Computed values

D022 vanadium trialuminide
functional: PET-OMat-S (machine-learned potential)
volume: 15 Å³/atom

tetragonal FeNi4Pt4 in I4/mmm
functional: PBEsol+DMFT
largest long-lived d-shell local moment in the paramagnetic state: 2.745 μ_B
largest equal-time local magnetic moment of any d shell: 2.928 μ_B

monoclinic ordered Cd0.5Hg0.5S0.75Se0.25 in Pm, -2.25% biaxial strain in the (010) plane
functional: PBEsol
remark: doubtful: the gap is so narrow that the bands may be crossed or inverted
computed smallest direct gap: 0.064 eV

indium vanadate-V, +2% biaxial strain in the (100) plane, other dimensions held
functional: HLE17
harmonic mean of the directional hole effective masses: 1.468 m₀